IrGeP (Pmn21), (010) surface, 10.8 Å film by optB86b-vdW (remark: doubtful) => work function φ 4.63 eV